Computed values

| Crystal | Symmetry | System | Method | Remark | Result |
|---|---|---|---|---|---|
| zinc-blende-type AlN alloyed with La at a cation fraction of 16.7% | - | fully relaxed, single Al40La8N48 SQS | PBEsol | not checked against measurements | total energy relative to the wurtzite structure 132.7 meV per formula unit |
| a-Si4O5N2 | - | one NH3 molecule, at the minimum-energy site of one simulation cell, centre 2.43 Å from the closest atom of the guest-free glass, closest contact N···Si = 1.84 Å | rev-vdW-DF2 on r2SCAN+rVV10 geometries | not checked against measurements; a learned potential made the glass; bonds of the glass change | binding energy of the dissolved species in the host (free gas as zero, negative if bound) -1.83 eV |
| one Ar atom on ML h-BN (freestanding, no defects) | - | - | transition-state theory on RPBE-D3(0) on r2SCAN+rVV10 geometries | not checked against measurements; bonds of the sheet break open; rough, by a factor of ten or more; no tunnelling | log10 of the crossing frequency in s⁻¹ through a single pore from the gas at 1 bar, 25 °C -209.3; log10 of the crossing frequency in s⁻¹ through a single pore from the gas at 1 bar, 400 °C -89.5 |
| selenium atom replacing sulfur in a free-standing 1T-SnS2 monolayer | - | - | dielectric-dependent range-separated hybrid r2SCAN | a charge is only barely stable | most stable charge state for EF at midgap 0.00 e; largest stable q (signed) 2 e; lowest accessible stable charge state q 0.00 e |
| monoclinic hafnium oxide | P21/c | Hf-site Mo, μ_tot(q = +2) = 0 μB, μ_tot(q = +1) = 1 μB | HSE06 | such values missed their lab check | full width at half maximum of the emission band at 0 K for electron capture at charge +2 0.55 eV |
| gaseous Co(SiCl3)(CO)2 | - | name: dicarbonyl(trichlorosilyl)cobalt | ωB97M-V//ωB97X-D3(BJ) | not checked against measurements | vertical detachment energy of the anion 3.27 eV |
| hexagonal CdSe (cadmium selenide) | P63mc | four-layer cubic inclusion on (0001), both boundaries taken together | PBEsol on r2SCAN geometries | - | fault-induced potential step ΔV (electron potential energy), crossing towards the cation face -0.088 eV |
| OH-terminated amorphous SiO2 (4.1 OH nm⁻²) | - | reaction O-H* + Ru(tmm)(CO)3 → O-Ru(CO)3(tmm·H)* (Ru(tmm)(CO)3 = tricarbonyl(trimethylenemethane)ruthenium) at a full inhibitor layer of acetic acid (bound by AcOH + OH* → C2H3O2* + H2O; 3.4 per nm²), less one molecule per cell,, surface cell area 1.45 nm² | rev-vdW-DF2//r2SCAN+rVV10 | not checked against measurements; one patch of a glass that a learned potential made; the slab has a lower form | transition-state energy relative to the separated reactants 0.79 eV; activation energy from the adsorbed state 1.32 eV; change in transition-state energy due to the inhibitor (inhibited − uninhibited, most favorable site on each) 0.55 eV; ΔE, separated reactants → adsorbed products -0.29 eV |
| wurtzite Al0.75Sc0.25N with Zr on 18.8% of the cation sites and compensating vacancies on 6.25% of the cation sites | - | stress-free, one quasi-random Al24Sc12Zr9N48 cell | HSE06 | not checked against measurements | lattice constant a 3.429 Å; cell parameter c 4.657 Å |
| step in which adsorbed CH3CHO and adsorbed O react to give adsorbed CH2CHO and adsorbed OH on Mo(110) | - | - | harmonic transition-state theory on optB88-vdW//rev-vdW-DF2 | the same calculation in rev-vdW-DF2 missed its lab check on barriers | base-10 logarithm of the per-site forward rate constant in s⁻¹ at 200 °C and unit coverages -1.9; base-10 logarithm of the per-site forward rate constant in s⁻¹ at 300 °C and unit coverages 0.6; base-10 logarithm of the per-site forward rate constant in s⁻¹ at 400 °C and unit coverages 2.3; base-10 logarithm of the per-site reverse rate constant in s⁻¹ at 300 °C and unit coverages 6.6 |
| silicon (100) surface in the 2×1 reconstruction with one hydrogen atom bonded to each dimer atom | - | C atom (in C13H17HfO; bonded to 3 C and Hf; one of 2 alike) of the adsorbed product of the step Si-H* + Hf(MeCp)2Me(OMe) → Si-Hf(MeCp)2(OMe)* + CH4, adsorbate coverage of 0.85 per nm² | r2SCAN ΔSCF on r2SCAN+rVV10 geometries | its lab check passed, but had no case like this; the product may have lower forms | C 1s core-level binding energy (CLBE, from the surface's pre-adsorption vacuum level, aligned to one measured peak) 289.74 eV |
| zinc-blende-type GaN alloyed with Lu at a cation fraction of 25% | - | fully relaxed, single Ga36Lu12N48 SQS | r2SCAN+rVV10 | - | effective coordination number of Ga 4.0; average bond distance of Ga to its bonded neighbors 1.965 Å; effective coordination number of Lu 4.0; average bond distance of Lu to its bonded neighbors 2.154 Å; effective coordination number of N 3.8; average bond distance of N to its bonded neighbors 1.995 Å |
| α-ThSi2-type lanthanum digermanide | I41/amd | r2SCAN-optimized geometry | LAK | - | average carrier speed at the Fermi level 7.39 ×10⁵ m/s |
| aqueous-phase attack of the OH⁻ ion that cleaves the Si–N bond of Si(NH2)2F-NHSiH3 (a cluster representing silicon nitride) | - | 4 additional explicit water molecules, 1 M etchant, associative mechanism | LC-ωPBE-D3(BJ)/SMD//B3LYP-D4 | this method missed its lab check; ωB97M-V's Si-N barriers are far below those from measured etch rates | Gibbs free energy of activation ΔG‡ at 25 °C for the greatest climb from the reactants or any previously reached minimum 57.4 kJ mol⁻¹; base-10 logarithm of the per-bond Eyring rate in s⁻¹ at 25 °C and an etchant concentration of 1 mol L⁻¹ 2.7 |
| H2PO4⁻-induced rupture of the Si–O linkage of Si(OH)3-OH in aqueous medium | - | 3 additional explicit water molecules, 1 M etchant, associative pathway, not the lowest path found | ωB97M-V/C-PCM//B3LYP-D4 | this method missed its lab check | Gibbs free energy of activation ΔG‡ at 25 °C for the greatest climb from the reactants or any previously reached minimum 55.4 kJ mol⁻¹ |
| the fifth transition state in the aqueous cleavage of the Si-N bond of Si(NH2)2F-NHSiH3 (a cluster model of silicon nitride) by NH2OH (by its O) | - | 3 further explicit waters, etchant at 1 mol/L, associative path; at this point: Si-O forms | B3LYP-D4/C-PCM | - | Si-N bond distance (bond to the leaving group) 1.726 Å; magnitude of the imaginary vibrational frequency 102 cm-1; Si···O distance for the bond being formed 2.999 Å; ∠(incoming group···central atom–leaving group) 177 deg |